[AM05] MgCd3O4 (No. 36): direction-averaged hole mass mh (harmonic mean) = 0.442 mₑ
[PW91] Ti2SiGe3 (No. 5), (1 0 0) face, 4.3 Å film (remark: doubtful: it includes the strain energy of another functional's geometry): surface formation energy = 1.14 J m-2
[PBEsol] TiSi (No. 65), (1 0 0) face, 3.6 Å film (remark: doubtful): density of electronic states g(E) within roughly 0.2 eV on either side of the Fermi level = 0.859 states/eV per atom
[PBEsol] Sb2SeTe2, neutral Se monovacancy (V_Se) in a sheet, 35-atom cell (remark: doubtful): valence band maximum below the vacuum level = 4.88 eV
[revPBE] C15 ZrW2, neutral W antisite on the Zr site (W_Zr), 24-atom cell, W-rich (remark: doubtful: it includes the strain energy of another functional's geometry): ΔEf = 1.11 eV
[PBE] WMoAl10 (No. 149), Sn-for-Al substitution (Sn_Al) (site 3 of 5), 1 in 30: lattice parameter a = 4.944 angstrom, c lattice constant = 8.912 angstrom, average distance from the dopant site to its 12 nearest neighbors = 2.865 angstrom, relative change in volume per atom = 1.435 %
[r2SCAN] tohdite (HAl5O8), Sn-for-Al substitution (Sn_Al) (site 2 of 3), 1 in 10: net spin magnetic moment per cell = 0.938 Bohr magnetons
[PBE] ZrO2, (100) surface slab, about 9 Å thick, with Ti for the outermost Zr: valence band maximum below the vacuum level = 6.01 eV